| formula | case | theory | remark | quadrupole coupling C_Q of ¹⁷O [MHz] |
|---|---|---|---|---|
| low-density amorphous InGaZnO$_4$ (4.75 g/cm³) | O atom (bonded to 1 In and 2 Ga at 1.83 to 2.19 Å), undefected host, quenched structure no. 4 | HSE06 on r2SCAN geometries | such values missed their lab check; a learned potential made the glass | -5.54 |